Calculated properties

Compound, Space group, System, Theory, Remark, Result
Pt2GeSi, Pmc21, "(010) surface, 6.1 Å film", DFT (PBE), -, workfunction 4.72 eV
cubic CdLi(001) slab, Fd-3m, slab thickness = 11.3 Å, DFT (LDA), -, workfunction 3.59 eV
IrCo3Si4, R3, "Cu substituting for Ir, 1 in 4", PET-OMat-S (machine-learned potential), -, substitution energy 1.52 eV
Sc3Al2N5, I4/mmm, "(110) surface, 4.3 Å film", optB88-vdW, doubtful: it includes the strain energy of another functional's geometry, E_surf 1.39 J m-2
InN (indium nitride), -, "Ge on the In site, site fraction 1/18", DFT (PBEsol), -, length of lattice vector a 3.521 Å; lattice constant c 5.704 Å; mean distance between the dopant and its 4 nearest neighbours 1.915 Å; atomic volume change ΔΩ/Ω_0 -1.388 %
hexagonal NiAl3 (nickel trialuminide), P-6m2, -, DFT (PBEsol), -, density of states within about 0.4 eV of the Fermi energy 0.436 states/eV per atom
MgIn2, -, "(010) film, about 9 Å thick ({001} on the underlying tetragonal axes), with Al for the outermost In", DFT (LDA), doubtful, workfunction 3.94 eV
Li2BiNbO6, R3, -, DFT (PBEsol), -, mean atomic volume 11.0 Å³ per atom